DFT results

cubic aluminum arsenide (110)/tetragonal copper aluminum diselenide (110) interface | HSE06 | valence-band offset (film minus the substrate): 0.24 eV
hexagonal aluminum nitride (11-20)/trigonal lanthanum oxide (01-11) interface | r2SCAN+rVV10 with HSE06 band edges | valence-band offset (film minus the substrate): 1.06 eV | conduction-band offset (film minus the substrate): 1.43 eV
Pbca HfO2(001) on I23 Bi12SiO20(100) | r2SCAN+rVV10 with HSE06 band edges | valence-band offset (film minus the substrate): -1.28 eV
F-43m CdTe(110) on Pa-3 SrN2O6(110) | r2SCAN+rVV10 with HSE06 band edges | valence-band offset (film minus the substrate): 3.77 eV | conduction-band offset (film minus the substrate): -0.72 eV
I-42d MgSiAs2(110) on I-42d CdSiAs2(110) | r2SCAN+rVV10 with dielectric-dependent hybrid r2SCAN band edges (remark: not checked against measurements) | valence-band offset (film minus the substrate): -0.45 eV | conduction-band offset (film minus the substrate): -0.02 eV
cubic zinc telluride (100)/hexagonal yttrium indium oxide (10-10) interface | r2SCAN+rVV10 with HSE06 band edges | valence-band offset (film minus the substrate): 2.55 eV | conduction-band offset (film minus the substrate): 1.01 eV
cubic beryllium telluride (110)/cubic yttrium platinum antimonide (110) interface | r2SCAN+rVV10 with HSE06 band edges | valence-band offset (film minus the substrate): -1.22 eV | conduction-band offset (film minus the substrate): 0.52 eV
I-42d CuInS2(110) on P-4m2 AlInP2(100) [zincblende (110)] | r2SCAN+rVV10 (remark: not checked against measurements) | valence-band offset (film minus the substrate): 0.35 eV | conduction-band offset (film minus the substrate): -1.10 eV
P2/c GdTaO4(11-1) on P21/c HfO2(11-1) | r2SCAN+rVV10 with HSE06 band edges (remark: 4f levels left out) | valence-band offset (film minus the substrate): -0.52 eV | conduction-band offset (film minus the substrate): -0.59 eV
Pnma SrY2O4(001) on F-43m BeS(110) | r2SCAN+rVV10 with HSE06 band edges | valence-band offset (film minus the substrate): -0.41 eV | conduction-band offset (film minus the substrate): 0.81 eV
tetragonal barium titanate (100)/tetragonal zinc phosphide (001) interface | r2SCAN+rVV10 with HSE06 band edges | valence-band offset (film minus the substrate): -2.91 eV | conduction-band offset (film minus the substrate): -0.79 eV
cubic rubidium fluoride (100)/cubic boron phosphide (100) interface | r2SCAN+rVV10 with HSE06 band edges | valence-band offset (film minus the substrate): -2.08 eV | conduction-band offset (film minus the substrate): 3.71 eV
rhombohedral gallium fluoride (01-12)/monoclinic tantalum pentoxide (111) interface | r2SCAN+rVV10 with HSE06 band edges | valence-band offset (film minus the substrate): -3.11 eV | conduction-band offset (film minus the substrate): -0.03 eV
orthorhombic YCuS2 (100)/hexagonal tungsten disulfide (0001) interface | r2SCAN+rVV10 with HSE06 band edges | valence-band offset (film minus the substrate): -0.69 eV | conduction-band offset (film minus the substrate): 0.46 eV
I-42d CuGaSe2(110) on Fd-3m Si(110) | HSE06 | valence-band offset (film minus the substrate): -0.38 eV
tetragonal zinc tin antimonide (100)/cubic indium antimonide (100) interface, fit 2 | HSE06 (remark: not checked against measurements) | valence-band offset (film minus the substrate): 0.10 eV | conduction-band offset (film minus the substrate): 0.37 eV